* otherwise clean (110)-oriented GaAs surface, reaction CH3* → CH3(g) (desorption of a radical) at a surface Ga atom, an adjacent As free of adsorbates, cell area 1.35 nm²: HSE06-D3(BJ)//r2SCAN+rVV10 (remark: not checked against measurements) desorption energy 1.43 eV